According to PBEsol ΔSCF on r²SCAN+rVV10 geometries, a C atom (in C3H10HfNO2; bonded to 3 H and C) of the adsorbed product of the step O-Hf(NEtMe)2(OH)* + H2O → O-Hf(NEtMe)(OH)2* + HNEtMe (earlier: Hf(NEtMe)4 binds at O-H and loses NEtMe as HNEtMe, then H2O replaces the grafted group's NEtMe with OH, releasing HNEtMe) on α-cristobalite SiO<sub>2</sub> (101) with silanol number α<sub>OH</sub> = 4.9 nm⁻² (single silanols) (0.61 nm⁻² coverage) (remark: not checked against measurements; the product may have lower forms) has a C 1s core-level shift (CLS) relative to the C atom with 3 H and one C as nearest neighbors in the free Hf(NEtMe)4 molecule of 0.21 eV.